First-principles data

[rev-vdW-DF2//r²SCAN+rVV10] bare Ru(0001), reaction Ru(PhEt)(Et-chd) → Ru(PhEt)* + Et-chd* (Ru(PhEt)(Et-chd) = (1-ethyl-1,4-cyclohexadiene)(ethylbenzene)ruthenium) at a full inhibitor layer of 3-hexyne (bound by hexyne → C6H9* + ½ H2; 3.2 per nm²), 1.57 nm² cell (remark: not checked against measurements; a structure isn't fully relaxed; from a constrained structure, not a true saddle; its electronic state is in doubt; the inhibitors move aside, over an unknown barrier): ETS − E(separated reactants) = 7.57 eV, barrier height measured from the adsorbed state = 8.24 eV, ETS(inhibited) − ETS(uninhibited), each at its best site = 9.23 eV
[rev-vdW-DF2//r²SCAN+rVV10] clean W(110) surface, reaction HfCl4 → HfCl3* + Cl* at a full inhibitor layer of bis(dimethylamino)dimethylsilane (bound by SiMe2(NMe2)2 → SiC4H12N* + C2H6N*; 1.3 per nm²), less one molecule per cell,, 1.48 nm² cell (remark: not checked against measurements): ETS − E(separated reactants) = -2.39 eV, barrier height measured from the adsorbed state = 0.19 eV, ETS(inhibited) − ETS(uninhibited), each at its best site = 0.23 eV, E(adsorbed products) − E(separated reactants) = -2.49 eV
[r²SCAN+rVV10] amorphous SiO2 with 4.1 OH per 100 Å² of surface, reaction O-H* + Ru(EtCp)(dmpd) → O-Ru(EtCp)* + Hdmpd (Ru(EtCp)(dmpd) = (2,4-dimethylpentadienyl)(ethylcyclopentadienyl)ruthenium) at a full inhibitor layer of butylphosphonic acid (bound by BuPO3H2 + OH* → PC4H10O3* + H2O; 3.4 per nm²), less one molecule per cell,, 1.45 nm² cell (remark: not checked against measurements; an unconfirmed saddle; one patch of a glass that a learned potential made; the slab has a lower form): ETS − E(separated reactants) = 0.87 eV, barrier height measured from the adsorbed state = 1.78 eV, ETS(inhibited) − ETS(uninhibited), each at its best site = 1.43 eV
[optB88-vdW//r²SCAN+rVV10] amorphous Al2O3 with 7.2 OH per 100 Å² of surface, reaction Mo(CO)6 → Mo(CO)5* + CO at a full inhibitor layer of methanethiol (bound by MeSH + OH* → CH3S* + H2O; 4.5 per nm²), 1.11 nm² cell (remark: not checked against measurements; from a constrained structure, not a true saddle; one patch of a glass that a learned potential made; the slab has a lower form): ETS − E(separated reactants) = 1.89 eV, barrier height measured from the adsorbed state = 2.71 eV
[HSE06-D3(BJ)//r²SCAN+rVV10] amorphous HfO2 with 6.7 OH per 100 Å² of surface, reaction O-[C5H13O2Si]* + Hf(OtBu)4 → O-Hf(OtBu)3* + [C5H13O2Si]OtBu* (Hf(OtBu)4 = tetrakis(tert-butoxo)hafnium) at a full inhibitor layer of trimethoxy(propyl)silane (bound by Si(nPr)(OMe)3 + H* → SiC5H13O2* + CH4O; 2.5 per nm²), 1.19 nm² cell (remark: not checked against measurements; a higher saddle may lie on the way; an unconfirmed saddle; one patch of a glass that a learned potential made): ETS − E(separated reactants) = 2.45 eV
[r²SCAN+rVV10] amorphous Si3N4 film surface with NH2 and NH site densities of 4.3 and 4.3 nm⁻², respectively, reaction N-H* + Ru(EtCp)2 → N-Ru(EtCp)* + EtCpH (Ru(EtCp)2 = bis(ethylcyclopentadienyl)ruthenium) at a full inhibitor layer of butyltrihydroxysilane (bound by Si(nBu)(OH)3 + NH2* → SiC4H11O3* + NH3; 3.4 per nm²), less one molecule per cell,, 1.16 nm² cell (remark: not checked against measurements; an unconfirmed saddle; its edge-sharing tetrahedra may be unusually reactive; one patch of a glass that a learned potential made; the reference layer relaxed to a lower form; the slab has a lower form): ETS − E(separated reactants) = 2.35 eV, barrier height measured from the adsorbed state = 3.60 eV, ETS(inhibited) − ETS(uninhibited), each at its best site = 0.73 eV
[RPBE//r²SCAN+rVV10] clean Cu(111) surface, reaction Mo(cht)(CO)3 → Mo(cht)(CO)2* + CO* (Mo(cht)(CO)3 = tricarbonyl(cycloheptatriene)molybdenum), 0.88 nm² cell (remark: r2SCAN+rVV10 missed its lab check on barriers; a higher saddle may lie on the way): ETS − E(separated reactants) = 1.91 eV